Simulation summary

NaAuC2 (sodium gold carbide) (space group #123) by r²SCAN -> formation energy 0.19 eV/atom
Li-Co-Al compound Li9Co2Al3 (space group #123) by PBE -> formation energy -0.18 eV/atom
Ti7AlH2 (titanium aluminum hydride) (space group #123) by r²SCAN -> formation energy -0.25 eV/atom
Ra2BiTaO6 (radium bismuth tantalum oxide) (space group #156) by HSE06 -> formation energy -2.33 eV/atom